| crystal | symmetry | system | method | r2SCAN molecular adsorption energy of H2 [eV] |
|---|---|---|---|---|
| MoO2 | #62 | (100) face | r²SCAN | -0.25 |
| MgO | P63/mmc | (10-10) surface | r²SCAN | -0.08 |
| Th5Be4Ga2Ge2Si3 | Cmcm | (010) surface | r²SCAN | -0.14 |
| Ta2V4O9 | P-3c1 | (01-12) surface | r²SCAN | -0.37 |
| Ni3Ga3Al | Ia-3d | (110) surface | r²SCAN | -0.19 |
| AcSi | #63 | (010) face | r²SCAN | -0.11 |
| ordered Pd2In0.5Al0.5 | #11 | (001) face | r²SCAN | -0.13 |
| ScRhTe | F-43m | (110) surface | r²SCAN | -0.18 |
| RuAsP | #19 | (102) face | r²SCAN | -0.57 |
| HfTaO3N | #4 | (100) face | r²SCAN | -0.27 |
| HfNiH3 | Cmcm | (021) surface | r²SCAN | -0.22 |
| Ni2Mn2Th5N9 | #71 | (001) face | r²SCAN | -0.08 |
| Y2BiO2 | #139 | (103) face | r²SCAN | -0.11 |
| BaGa2Te2Se2 | #66 | (011) face | r²SCAN | -0.09 |
| Mn2CrSbO6 | #14 | (101) face | r²SCAN | -0.15 |
| MgMo2O6 | #136 | (110) face | r²SCAN | -0.13 |
| Ca6PtI10 | P-1 | (010) surface | r²SCAN | -0.13 |
| Cu2NiAl | P4/mmm | (111) surface | r²SCAN | -0.21 |
| TaNb4S4 | Pm | (10-1) surface | r²SCAN | -0.50 |
| Y3AlO6 | #148 | (21-31) face | r²SCAN | -0.18 |
| Ba2Th3O8 | P-1 | (201) surface | r²SCAN | -0.12 |
| Sr2TaO4 | #139 | (001) face | r²SCAN | -0.06 |
| Y3MgONSe3 | #11 | (112) face | r²SCAN | -0.15 |
| Hf4TlGaPbN2 | #156 | (0001) face | r²SCAN | -0.33 |